DFT results

1. orthorhombic NiSnSb (Pmn2₁), (010) facet, 10.9 Å film: mBEEF (remark: doubtful) D(E) averaged from about 0.2 eV below to about 0.2 eV above EF 0.561 states/eV per atom
2. trigonal BiSb₃Si₆S₁₈ (P3): DFT-LDA (remark: doubtful: it includes the strain energy of another functional's geometry) ΔHf -0.48 eV/atom
3. Pb4SSe3 (Imm2), neutral Pb-on-Se antisite (site 2 of 2), 32-atom cell, from the pure elements: SevenNet-l3i5 (machine-learned potential) E_f 2.38 eV
4. SnS2 (I41/amd), As substituting for S, 1 in 16: DFT-LDA calculated widest band gap in the vicinity of the Fermi level 0.231 eV, calculated ε(lowest unoccupied) − ε(highest occupied) 0.000 eV [experiment: undoped SnS2 (P-3m1): band gap 2.31 eV]
5. khatyrkite (Al₂Cu): r2SCAN+D3(BJ) (remark: doubtful: it includes the strain energy of another functional's geometry) ΔHf -0.15 eV/atom [experiment: formation enthalpy -40.2 kJ/mol (θ)]
6. trigonal LaCrP₂O₈ (P-3): LDA+U maximum atom-resolved spin moment 2.847 μB
7. monoclinic La₂Pd₂Au₃ (C2/m), (001) facet, 6.7 Å film: HSEsol (remark: doubtful: it includes the strain energy of another functional's geometry) surface energy σ 1.34 J/m^2
8. rhombohedral IrPd₂Sn₄ (R-3m): PET-OMat-S (machine-learned potential) elastic constant C44 42.58 GPa, polycrystalline Poisson's ratio ν (Hill average) 0.356, aggregate compressional wave velocity VP 3.692 km s⁻¹, S-wave velocity of the polycrystalline material 1.747 km s⁻¹, ΘD (elastic) 210.3 K
9. rhombohedral ordered Mg₀.₂₅Cd₀.₂₅Hg₀.₅Te (R3m), (11-20) facet, 11.5 Å film: rMS-RPBEl VBM depth below vacuum 5.05 eV
10. trigonal Ta₃TiV₂C₆ (P3m1), Va_Ti⁰ defect, 48-atom cell, from the pure elements: r2SCAN meta-GGA E_f 6.41 eV
11. cubic ZrRh₂Cu (Fm-3m), v_Zr⁰ defect, 32-atom cell, from the pure elements: PET-MAD-S 1.6 (machine-learned potential) E_f 4.36 eV
12. triclinic NbW₂MoS₈ (P1), Bi_W defect (site 1 of 2), 1 in 6: r2SCAN+D3(BJ) D(E) averaged from about 0.4 eV below to about 0.4 eV above EF 0.235 states/eV per atom
13. chalcopyrite CuInS₂ (I-42d), Lu_In defect, 1 in 8: r2SCAN meta-GGA substitution energy -2.84 eV
14. tetragonal PtGaSi (P4/nmm), (100) facet, 10.3 Å film: HSE06 hybrid DFT WF 4.71 eV
15. orthorhombic CsKAs₃ (Fmmm): r2SCAN meta-GGA ΔHf -0.57 eV/atom
16. isoferroplatinum (FePt₃), Rh_Pt defect, 1 in 24: HSE06 hybrid DFT (remark: not the ground state) D(E) averaged from about 0.4 eV below to about 0.4 eV above EF 0.364 states/eV per atom, spin polarization ratio near the Fermi energy -11.30 %, net spin magnetic moment per cell 42.65 μB, maximum atom-resolved spin moment 3.817 μB
17. tetragonal Ba₂IrO₄ (I4/mmm), (100) facet, 6.0 Å film: HSE06 hybrid DFT (remark: doubtful: it includes the strain energy of another functional's geometry) surface energy σ 1.08 J/m^2
18. tetragonal Fr₄TlBr₅ (I4), (100) facet, 11.3 Å film: MS0 VBM depth below vacuum 5.43 eV
19. monoclinic ScTaO₄ (P2/m), two-dimensional crystal, 1 layer: r2SCAN+D3(BJ) mean nearest-neighbor separation 2.004 Å, thickness d from the bottommost to the topmost atom 2.008 Å, lattice parameter along the a axis 3.134 Å, b-axis lattice constant 5.499 Å
20. tetragonal Zr₂Co₂Au (P4/mbm), (100) facet, 3.4 Å film: HSE03 net spin moment 0.23 μB/atom
21. trigonal LaAuZnAs₂ (P3m1), (11-20) facet, 6.5 Å film: MACE-MPA-0 (machine-learned potential) surface energy σ 0.70 J/m^2
22. orthorhombic NiSi (Pmmn), Mn_Si defect, 1 in 16: r2SCAN meta-GGA lattice parameter along the a axis 2.916 Å, b-axis lattice constant 3.310 Å, lattice parameter c 4.708 Å, average distance from the dopant site to its 6 nearest neighbors 2.468 Å, per-atom volume change ΔV/V0 0.448 %
23. hexagonal Hf₂AlB₆ (P6/mmm), (10-10) facet, 9.2 Å film: mBEEF (remark: doubtful: it includes the strain energy of another functional's geometry) surface energy σ 3.34 J/m^2
24. Mn4RhCo3 (I4/mmm), (100) surface, 10.1 Å film: r2SCAN+rVV10 net spin moment 2.38 μB/atom
25. tetragonal ordered Hf₀.₈Zr₀.₂Co (P4/mmm): HSE06 hybrid DFT (remark: doubtful: it includes the strain energy of another functional's geometry) ΔHf -0.50 eV/atom
26. monoclinic KICl₂ (C2/c), (001) facet, 17.3 Å film: r2SCAN meta-GGA conduction band minimum below the vacuum level 4.01 eV
27. tetragonal Pt₃Cu₂ (P4/m), v_Pt⁰ defect (next to 6 Cu and 6 Pt), 30-atom cell, Pt-rich: DFT (PBEsol) E_f 1.46 eV
28. K2LaO6At (Fm-3m), (110) surface, 9.2 Å film: DFT (PBEsol) conduction band minimum below the vacuum level 5.46 eV
29. NaCrSe2 (R3m), (11-20) surface, 7.4 Å film: r2SCAN+rVV10 (remark: doubtful: it includes the strain energy of another functional's geometry) surface energy σ 0.86 J/m^2
30. rock-salt TiC, Ag_Ti defect, 1 in 16: HSE06 hybrid DFT D(E) averaged from about 0.4 eV below to about 0.4 eV above EF 0.136 states/eV per atom
31. Hf5AlSn2 (C2/c), neutral Hf vacancy (15-fold site), 32-atom cell: HSE12s D(E) averaged from about 0.4 eV below to about 0.4 eV above EF 0.647 states/eV per atom
32. CdInGaO4 (Cm), N substituting for O (next to 2 Cd, 1 Ga and 1 In), 1 in 16: r2SCAN+D3(BJ)-ATM substitution energy 4.59 eV